First-principles data

| crystal | space group | theory | remark | result |
|---|---|---|---|---|
| Ti<sub>6</sub>O<sub>2</sub>N | P4<sub>2</sub>/mnm | r²SCAN | doubtful: the cell is unstable against strain in DFT | elastic stiffness coefficient c<sub>11</sub> -26.85 GPa; elastic stiffness coefficient c<sub>12</sub> 524.0 GPa; elastic stiffness coefficient c<sub>13</sub> 106.9 GPa; elastic stiffness coefficient c<sub>33</sub> 406.6 GPa; elastic stiffness coefficient c<sub>44</sub> 154.6 GPa |
| V<sub>12</sub>AlGaN<sub>2</sub> | R-3 | SevenNet-0 (machine-learned potential) | - | elastic stiffness coefficient c<sub>11</sub> 222.5 GPa; elastic stiffness coefficient c<sub>12</sub> 168.6 GPa; elastic stiffness coefficient c<sub>13</sub> 123.3 GPa; elastic stiffness coefficient c<sub>33</sub> 245.2 GPa; elastic stiffness coefficient c<sub>44</sub> -20.93 GPa; maximum zone-centre vibrational frequency of the computational cell 520.4 cm^-1 |
| Ba<sub>2</sub>IrPtGe | P4/nmm | PET-MAD-S 1.6 (machine-learned potential) | - | elastic stiffness coefficient c<sub>11</sub> 95.24 GPa; elastic stiffness coefficient c<sub>12</sub> 47.28 GPa; elastic stiffness coefficient c<sub>13</sub> 31.87 GPa; elastic stiffness coefficient c<sub>33</sub> 64.27 GPa; elastic stiffness coefficient c<sub>44</sub> -84.88 GPa |
| hexagonal SrNiO3 | P63/mmc | PET-MAD-S 1.6 (machine-learned potential) | doubtful: the cell is unstable against strain in DFT | elastic stiffness coefficient c<sub>11</sub> 181.6 GPa; elastic stiffness coefficient c<sub>12</sub> 65.95 GPa; elastic stiffness coefficient c<sub>13</sub> 26.97 GPa; elastic stiffness coefficient c<sub>33</sub> 319.1 GPa; elastic stiffness coefficient c<sub>44</sub> -13.48 GPa |
| ScPd<sub>5</sub>Zn<sub>4</sub> | P4/mmm | PET-OMAD-S (machine-learned potential) | - | elastic stiffness coefficient c<sub>11</sub> 135.6 GPa; elastic stiffness coefficient c<sub>12</sub> 149.7 GPa; elastic stiffness coefficient c<sub>13</sub> 128.6 GPa; elastic stiffness coefficient c<sub>33</sub> 185.3 GPa; elastic stiffness coefficient c<sub>44</sub> 65.85 GPa |
| Mg<sub>6</sub>PtAg<sub>2</sub> | P-3m1 | EAM (force field) | - | elastic stiffness coefficient c<sub>11</sub> 117.0 GPa; elastic stiffness coefficient c<sub>12</sub> 53.35 GPa; elastic stiffness coefficient c<sub>13</sub> 31.41 GPa; elastic stiffness coefficient c<sub>33</sub> 100.7 GPa; elastic stiffness coefficient c<sub>44</sub> 14.85 GPa |
| TiTa3Nb2Ge3 | R3 | PET-OMat-S (machine-learned potential) | - | elastic stiffness coefficient c<sub>11</sub> 188.7 GPa; elastic stiffness coefficient c<sub>12</sub> 105.4 GPa; elastic stiffness coefficient c<sub>13</sub> 119.4 GPa; elastic stiffness coefficient c<sub>33</sub> 235.1 GPa; elastic stiffness coefficient c<sub>44</sub> 53.84 GPa |
| Ba2AgSbO6 | I4/m | MACE-MPA-0 (machine-learned potential) | - | elastic stiffness coefficient c<sub>11</sub> 163.2 GPa; elastic stiffness coefficient c<sub>12</sub> 56.45 GPa; elastic stiffness coefficient c<sub>13</sub> 54.36 GPa; elastic stiffness coefficient c<sub>33</sub> 104.2 GPa; elastic stiffness coefficient c<sub>44</sub> -100.5 GPa |
| Ca<sub>2</sub>PdO<sub>4</sub> | Fd-3m | MACE-MPA-0 (machine-learned potential) | doubtful: the cell is unstable against strain in DFT | elastic stiffness coefficient c<sub>11</sub> 61.72 GPa; elastic stiffness coefficient c<sub>12</sub> 101.8 GPa; elastic stiffness coefficient c<sub>44</sub> 25.15 GPa |
| PtNi3Ge2 | P4mm | MACE-MPA-0 (machine-learned potential) | - | elastic stiffness coefficient c<sub>11</sub> 182.4 GPa; elastic stiffness coefficient c<sub>12</sub> 149.2 GPa; elastic stiffness coefficient c<sub>13</sub> 125.9 GPa; elastic stiffness coefficient c<sub>33</sub> 247.1 GPa; elastic stiffness coefficient c<sub>44</sub> -73.27 GPa |
| Ti6CBi2 | I4/mmm | PBEsol | - | elastic stiffness coefficient c<sub>11</sub> 199.7 GPa; elastic stiffness coefficient c<sub>12</sub> 63.62 GPa; elastic stiffness coefficient c<sub>13</sub> 135.1 GPa; elastic stiffness coefficient c<sub>33</sub> 126.7 GPa; elastic stiffness coefficient c<sub>44</sub> 73.14 GPa |
| TiCu2F8 | P-3m1 | SevenNet-0 (machine-learned potential) | - | elastic stiffness coefficient c<sub>11</sub> 66.02 GPa; elastic stiffness coefficient c<sub>12</sub> 132.4 GPa; elastic stiffness coefficient c<sub>13</sub> 72.21 GPa; elastic stiffness coefficient c<sub>33</sub> 174.7 GPa; elastic stiffness coefficient c<sub>44</sub> 23.61 GPa; maximum zone-centre vibrational frequency of the computational cell 588.3 cm^-1 |
| rock-salt calcium polonide | - | HSE06 | doubtful: the differences between the cells may be largely numerical noise or rounding | elastic stiffness coefficient c<sub>11</sub> 76.95 GPa; elastic stiffness coefficient c<sub>12</sub> 11.43 GPa |
| FeZn2Ga6 | P-62m | PET-OMat-S (machine-learned potential) | - | elastic stiffness coefficient c<sub>11</sub> 87.18 GPa; elastic stiffness coefficient c<sub>12</sub> 69.46 GPa; elastic stiffness coefficient c<sub>13</sub> 42.53 GPa; elastic stiffness coefficient c<sub>33</sub> 77.34 GPa; elastic stiffness coefficient c<sub>44</sub> -2.69 GPa; maximum zone-centre vibrational frequency of the computational cell 223.4 cm^-1 |
| PdCuIn<sub>4</sub> | P4/mmm | PBEsol | - | elastic stiffness coefficient c<sub>11</sub> 121.3 GPa; elastic stiffness coefficient c<sub>12</sub> 54.50 GPa; elastic stiffness coefficient c<sub>13</sub> 58.84 GPa; elastic stiffness coefficient c<sub>33</sub> 134.0 GPa; elastic stiffness coefficient c<sub>44</sub> 32.47 GPa |
| ZrVN<sub>2</sub> | P3m1 | HSE06 | doubtful: the result may have an error that comes from the set-up or the analysis | elastic stiffness coefficient c<sub>11</sub> -2788 GPa; elastic stiffness coefficient c<sub>12</sub> 3438 GPa |
| zirconium tungstate | P-3m1 | rev-vdW-DF2 | doubtful: the cell is unstable against strain in DFT | elastic stiffness coefficient c<sub>11</sub> 100.9 GPa; elastic stiffness coefficient c<sub>12</sub> 76.29 GPa; elastic stiffness coefficient c<sub>13</sub> 23.35 GPa; elastic stiffness coefficient c<sub>33</sub> 14.84 GPa; elastic stiffness coefficient c<sub>44</sub> 5.34 GPa |
| CoPdCuSn | P3m1 | MACE-MPA-0 (machine-learned potential) | - | elastic stiffness coefficient c<sub>11</sub> 94.12 GPa; elastic stiffness coefficient c<sub>12</sub> 108.1 GPa; elastic stiffness coefficient c<sub>13</sub> 68.98 GPa; elastic stiffness coefficient c<sub>33</sub> 125.8 GPa; elastic stiffness coefficient c<sub>44</sub> 27.77 GPa |
| MgPb<sub>2</sub>HgSe<sub>4</sub> | I-42m | r²SCAN | doubtful: the cell is unstable against strain in DFT | elastic stiffness coefficient c<sub>11</sub> 42.34 GPa; elastic stiffness coefficient c<sub>12</sub> 36.32 GPa; elastic stiffness coefficient c<sub>13</sub> 38.34 GPa; elastic stiffness coefficient c<sub>33</sub> 53.83 GPa; elastic stiffness coefficient c<sub>44</sub> -24.09 GPa |
| CsCl-type PdAl | - | EAM (force field) | - | elastic stiffness coefficient c<sub>11</sub> 51.13 GPa; elastic stiffness coefficient c<sub>12</sub> 95.93 GPa; elastic stiffness coefficient c<sub>44</sub> 42.91 GPa |
| Y<sub>2</sub>Ni<sub>6</sub>B | Fm-3m | PBEsol | doubtful: the cell is unstable against strain in DFT | elastic stiffness coefficient c<sub>11</sub> 204.5 GPa; elastic stiffness coefficient c<sub>12</sub> 129.9 GPa; elastic stiffness coefficient c<sub>44</sub> -28.93 GPa |
| Ba<sub>2</sub>RhNi<sub>2</sub> | R-3m | SevenNet-0 (machine-learned potential) | - | elastic stiffness coefficient c<sub>11</sub> 100.9 GPa; elastic stiffness coefficient c<sub>12</sub> 51.05 GPa; elastic stiffness coefficient c<sub>13</sub> -0.10 GPa; elastic stiffness coefficient c<sub>33</sub> -1.07 GPa; elastic stiffness coefficient c<sub>44</sub> -0.01 GPa |
| BaMgO<sub>2</sub> | P4/nmm | rigid-ion Morse (force field) | doubtful: the cell is unstable against strain in DFT | elastic stiffness coefficient c<sub>11</sub> 119.2 GPa; elastic stiffness coefficient c<sub>12</sub> 133.8 GPa; elastic stiffness coefficient c<sub>13</sub> 30.07 GPa; elastic stiffness coefficient c<sub>33</sub> 163.3 GPa; elastic stiffness coefficient c<sub>44</sub> 25.26 GPa |
| Mg<sub>3</sub>Zr<sub>4</sub> | I4/mmm | PET-MAD-S 1.6 (machine-learned potential) | - | elastic stiffness coefficient c<sub>11</sub> 88.25 GPa; elastic stiffness coefficient c<sub>12</sub> 10.42 GPa; elastic stiffness coefficient c<sub>13</sub> 44.01 GPa; elastic stiffness coefficient c<sub>33</sub> 76.88 GPa; elastic stiffness coefficient c<sub>44</sub> 41.32 GPa |
| Ta<sub>4</sub>NbTe<sub>4</sub> | I4/m | MACE-MPA-0 (machine-learned potential) | - | elastic stiffness coefficient c<sub>11</sub> 112.7 GPa; elastic stiffness coefficient c<sub>12</sub> 122.0 GPa; elastic stiffness coefficient c<sub>13</sub> 48.19 GPa; elastic stiffness coefficient c<sub>33</sub> 151.2 GPa; elastic stiffness coefficient c<sub>44</sub> 53.08 GPa; maximum zone-centre vibrational frequency of the computational cell 181.0 cm^-1 |
| Y<sub>5</sub>SnSe<sub>4</sub> | I4/m | SevenNet-0 (machine-learned potential) | - | elastic stiffness coefficient c<sub>11</sub> 133.6 GPa; elastic stiffness coefficient c<sub>12</sub> 48.92 GPa; elastic stiffness coefficient c<sub>13</sub> 29.88 GPa; elastic stiffness coefficient c<sub>33</sub> 162.2 GPa; elastic stiffness coefficient c<sub>44</sub> -6.09 GPa |
| Zr<sub>4</sub>NiGa | P4/mcc | PET-OMat-S (machine-learned potential) | - | elastic stiffness coefficient c<sub>11</sub> 141.4 GPa; elastic stiffness coefficient c<sub>12</sub> 83.35 GPa; elastic stiffness coefficient c<sub>13</sub> 78.95 GPa; elastic stiffness coefficient c<sub>33</sub> 134.7 GPa; elastic stiffness coefficient c<sub>44</sub> 37.54 GPa |